La5ScAs2S [Cm]; AM05; density of states within about 0.4 eV of the Fermi level: 1.146 states/eV per atom
Zr3SnTe8 [P6_3mc]; MS-B86bl; density of states within about 0.4 eV of the Fermi level: 0.392 states/eV per atom
Cu3AsS2Se2 [Fmm2]; hybrid DFT (HSE06); density of states within about 0.4 eV of the Fermi level: 0.066 states/eV per atom
Co5Al6 [C2/m], Cd substituting for Al (12-fold site), 1 out of 18; HISS; density of states within about 0.4 eV of the Fermi level: 0.236 states/eV per atom
purple plague (AuAl2) [Fm-3m], Cd substituting for Au, 1 in 8; SOGGA11; density of states within about 0.4 eV of the Fermi level: 0.281 states/eV per atom
BaCaLa2Rh [P2/m], Sr substituting for Ca, 1 out of 6; r²SCAN+D3(BJ)-ATM; density of states within about 0.4 eV of the Fermi level: 0.974 states/eV per atom
HfTaV2Ge2 [P4mm]; hybrid DFT (HSE06); density of states within about 0.4 eV of the Fermi level: 0.300 states/eV per atom
Sc5Sn3 [P63/mcm]; DFT (PBEsol); density of states within about 0.4 eV of the Fermi level: 0.771 states/eV per atom